[MEAM (force field)] Co3Ni [P-6m2], +1% biaxial strain in the (0001) plane, other dimensions held: strain-induced change in total energy = 3.197 meV/atom, ⟨σ_∥⟩ (tension positive) = 4.520 GPa
[r²SCAN] TaN [P-62m], +1% uniaxial strain along [1-100]: strain-induced change in total energy = 1.539 meV/atom, stress along the uniaxial loading direction (positive for tension) = 4.507 GPa
[r²SCAN] CdZn4O5 [I4/mmm], +2% biaxial strain in the (001) plane, other dimensions held: strain-induced change in total energy = 8.965 meV/atom, ⟨σ_∥⟩ (tension positive) = 6.513 GPa
[GGA-PBEsol] Rb2SbSeCl5 [I4mm], [110]–[001] shear strain: +1.12%: strain-induced change in total energy = 0.088 meV/atom, shear component of the stress tensor = 0.087 GPa